Calculated properties

Within r²SCAN, NaCuF3 (space group P21/c) (remark: has imaginary modes) is found to have a lowest phonon frequency ω$_{min}$ (imaginary shown as negative) of -18 1/cm, a highest phonon frequency ω$_{max}$ of 572 1/cm and a highest longitudinal-optic mode frequency at the Brillouin zone centre of 572 1/cm.
SrGe$_6$N$_8$ (space group Imm2, orthorhombic) was studied in r²SCAN (remark: has imaginary modes), where its lowest phonon frequency ω$_{min}$ (imaginary shown as negative) equals -32 1/cm, its highest phonon frequency ω$_{max}$ equals 923 1/cm and its highest longitudinal-optic mode frequency at the Brillouin zone centre equals 923 1/cm.
Within r²SCAN, SrCa2Sc6O12 (space group P-3) (remark: has imaginary modes) is found to have a lowest phonon frequency ω$_{min}$ (imaginary shown as negative) of -65 1/cm, a highest phonon frequency ω$_{max}$ of 679 1/cm and a highest longitudinal-optic mode frequency at the Brillouin zone centre of 676 1/cm.
V$_2$MoO$_8$ (space group C2/m, monoclinic) was studied in r²SCAN (remark: has imaginary modes), where its lowest phonon frequency ω$_{min}$ (imaginary shown as negative) equals -474 1/cm.
zeolite SSZ-24 (SiO$_2$) (space group P6/mcc, hexagonal) was studied in r²SCAN (remark: has imaginary modes), where its lowest phonon frequency ω$_{min}$ (imaginary shown as negative) equals -66 1/cm, its highest phonon frequency ω$_{max}$ equals 1273 1/cm and its highest longitudinal-optic mode frequency at the Brillouin zone centre equals 1273 1/cm.
Ca$_3$LaP$_2$N (space group Immm, orthorhombic) was studied in r²SCAN (remark: has imaginary modes), where its lowest phonon frequency ω$_{min}$ (imaginary shown as negative) equals -116 1/cm, its highest phonon frequency ω$_{max}$ equals 587 1/cm and its highest longitudinal-optic mode frequency at the Brillouin zone centre equals 484 1/cm.
Ba$_2$ZrW$_2$N$_6$ (space group R$\bar{3}$m, rhombohedral) was studied in r²SCAN (remark: has imaginary modes), where its lowest phonon frequency ω$_{min}$ (imaginary shown as negative) equals -76 1/cm and its highest phonon frequency ω$_{max}$ equals 1050 1/cm.
Pr$_3$NbO$_4$Cl$_6$ (space group P6$_3$/m, hexagonal) was studied in r²SCAN (remark: has imaginary modes), where its lowest phonon frequency ω$_{min}$ (imaginary shown as negative) equals -108 1/cm and its highest phonon frequency ω$_{max}$ equals 876 1/cm.
Within r2SCAN+rVV10, InAsSe$_3$ (space group Cmc2$_1$, orthorhombic) (remark: has imaginary modes) is found to have a lowest phonon frequency ω$_{min}$ (imaginary shown as negative) of -11 1/cm, a highest phonon frequency ω$_{max}$ of 253 1/cm and a highest longitudinal-optic mode frequency at the Brillouin zone centre of 253 1/cm.
ordered In$_{1.5}$Ga$_{0.5}$O$_3$ (space group Cmc2$_1$, orthorhombic) was studied in r²SCAN (remark: has imaginary modes), where its lowest phonon frequency ω$_{min}$ (imaginary shown as negative) equals -72 1/cm, its highest phonon frequency ω$_{max}$ equals 709 1/cm and its highest longitudinal-optic mode frequency at the Brillouin zone centre equals 709 1/cm.
Within r2SCAN+U, CsFeCl$_3$·2H$_2$O (space group Pcca, orthorhombic) (remark: has imaginary modes) is found to have a lowest phonon frequency ω$_{min}$ (imaginary shown as negative) of -101 1/cm, a highest phonon frequency ω$_{max}$ of 3563 1/cm and a highest longitudinal-optic mode frequency at the Brillouin zone centre of 3563 1/cm.
Zr5CuIn3 (space group P-62m) was studied in r²SCAN (remark: has imaginary modes), where its lowest phonon frequency ω$_{min}$ (imaginary shown as negative) equals -54 1/cm and its highest phonon frequency ω$_{max}$ equals 203 1/cm.
TiNb2O7 (space group Cm) was studied in r²SCAN (remark: has imaginary modes), where its lowest phonon frequency ω$_{min}$ (imaginary shown as negative) equals -395 1/cm and its highest phonon frequency ω$_{max}$ equals 1038 1/cm.
Within r2SCAN+rVV10, Y3Ag3TiSe8 (space group R-3m) (remark: has imaginary modes) is found to have a lowest phonon frequency ω$_{min}$ (imaginary shown as negative) of -18 1/cm, a highest phonon frequency ω$_{max}$ of 246 1/cm and a highest longitudinal-optic mode frequency at the Brillouin zone centre of 246 1/cm.
SrYCuS$_3$ (space group Cmcm, orthorhombic) was studied in r²SCAN (remark: has imaginary modes), where its lowest phonon frequency ω$_{min}$ (imaginary shown as negative) equals -26 1/cm, its highest phonon frequency ω$_{max}$ equals 321 1/cm and its highest longitudinal-optic mode frequency at the Brillouin zone centre equals 321 1/cm.
Pb$_2$CoTeO$_6$ (space group R$\bar{3}$, rhombohedral) was studied in r2SCAN+U (remark: has imaginary modes), where its lowest phonon frequency ω$_{min}$ (imaginary shown as negative) equals -22 1/cm and its highest phonon frequency ω$_{max}$ equals 708 1/cm.
Within r²SCAN, Ta$_2$Se$_3$ (space group P2$_1$/m, monoclinic) (remark: has imaginary modes) is found to have a lowest phonon frequency ω$_{min}$ (imaginary shown as negative) of -32 1/cm and a highest phonon frequency ω$_{max}$ of 291 1/cm.
LaIr3Ge2 (space group P6/mmm) was studied in r²SCAN (remark: has imaginary modes), where its lowest phonon frequency ω$_{min}$ (imaginary shown as negative) equals -22 1/cm and its highest phonon frequency ω$_{max}$ equals 299 1/cm.
Within r²SCAN, AgInTeS$_4$ (space group Imma, orthorhombic) (remark: has imaginary modes) is found to have a lowest phonon frequency ω$_{min}$ (imaginary shown as negative) of -114 1/cm and a highest phonon frequency ω$_{max}$ of 321 1/cm.
CuPtF6 (space group P-1) was studied in r²SCAN (remark: has imaginary modes), where its lowest phonon frequency ω$_{min}$ (imaginary shown as negative) equals -36 1/cm, its highest phonon frequency ω$_{max}$ equals 630 1/cm and its highest longitudinal-optic mode frequency at the Brillouin zone centre equals 629 1/cm.
Within r2SCAN+rVV10, CdSbO$_2$F (space group P2$_1$/m, monoclinic) (remark: has imaginary modes) is found to have a lowest phonon frequency ω$_{min}$ (imaginary shown as negative) of -32 1/cm, a highest phonon frequency ω$_{max}$ of 685 1/cm and a highest longitudinal-optic mode frequency at the Brillouin zone centre of 679 1/cm.
ordered GeSe$_{0.75}$S$_{0.25}$ (space group Pmn2$_1$, orthorhombic) was studied in r²SCAN (remark: has imaginary modes), where its lowest phonon frequency ω$_{min}$ (imaginary shown as negative) equals -80 1/cm, its highest phonon frequency ω$_{max}$ equals 277 1/cm and its highest longitudinal-optic mode frequency at the Brillouin zone centre equals 256 1/cm.
CaGaSbO$_5$ (space group C2/c, monoclinic) was studied in r²SCAN (remark: has imaginary modes), where its lowest phonon frequency ω$_{min}$ (imaginary shown as negative) equals -16 1/cm and its highest phonon frequency ω$_{max}$ equals 835 1/cm.
BiInTaO$_6$ (space group P4$_2$nm, tetragonal) was studied in r²SCAN (remark: has imaginary modes), where its lowest phonon frequency ω$_{min}$ (imaginary shown as negative) equals -423 1/cm.
Within r2SCAN+rVV10, BiRuO$_5$ (space group P1, triclinic) (remark: has imaginary modes) is found to have a lowest phonon frequency ω$_{min}$ (imaginary shown as negative) of -21 1/cm.
Within r²SCAN, CaBiO$_3$ (space group C2/c, monoclinic) (remark: has imaginary modes) is found to have a lowest phonon frequency ω$_{min}$ (imaginary shown as negative) of -18 1/cm, a highest phonon frequency ω$_{max}$ of 598 1/cm and a highest longitudinal-optic mode frequency at the Brillouin zone centre of 597 1/cm.
Within r2SCAN+rVV10, Pb$_3$SnTe$_4$ (space group P4/mmm, tetragonal) (remark: has imaginary modes) is found to have a lowest phonon frequency ω$_{min}$ (imaginary shown as negative) of -37 1/cm, a highest phonon frequency ω$_{max}$ of 126 1/cm and a highest longitudinal-optic mode frequency at the Brillouin zone centre of 123 1/cm.
Within r²SCAN, Ca$_2$Te$_2$O$_7$ (space group Cm, monoclinic) (remark: has imaginary modes) is found to have a lowest phonon frequency ω$_{min}$ (imaginary shown as negative) of -23 1/cm, a highest phonon frequency ω$_{max}$ of 822 1/cm and a highest longitudinal-optic mode frequency at the Brillouin zone centre of 821 1/cm.
Ag$_4$BiF$_7$ (space group C2/m, monoclinic) was studied in r2SCAN+rVV10 (remark: has imaginary modes), where its lowest phonon frequency ω$_{min}$ (imaginary shown as negative) equals -149 1/cm, its highest phonon frequency ω$_{max}$ equals 583 1/cm and its highest longitudinal-optic mode frequency at the Brillouin zone centre equals 467 1/cm.
GaCr$_3$VSe$_8$ (space group R3m, rhombohedral) was studied in r²SCAN (remark: has imaginary modes), where its lowest phonon frequency ω$_{min}$ (imaginary shown as negative) equals -239 1/cm and its highest phonon frequency ω$_{max}$ equals 290 1/cm.
HgGeSe (space group C2/m) was studied in r2SCAN+rVV10 (remark: has imaginary modes), where its lowest phonon frequency ω$_{min}$ (imaginary shown as negative) equals -26 1/cm and its highest phonon frequency ω$_{max}$ equals 242 1/cm.
Within r²SCAN, Sr2LaRhO6 (space group P21/c) (remark: has imaginary modes) is found to have a lowest phonon frequency ω$_{min}$ (imaginary shown as negative) of -117 1/cm.